Formula & Space group & System & Method & Density of states within about 0.4 eV of the Fermi energy [states/eV per atom] \\
\hline
WSi5C5N & P1 & close pair & HISS & 0.210 \\
Ta₃Nb₅ intermetallic & P4/mmm & neutral niobium vacancy defect (site 3 of 3), simulation box of 32 atoms & HSE12s & 1.163 \\
CaPtCuGa₂ intermetallic & I4̄m2 & - & r²SCAN & 0.441 \\
NbAu₂ intermetallic & I4/mmm & neutral gold on the niobium site, simulation box of 27 atoms & LDA & 0.687 \\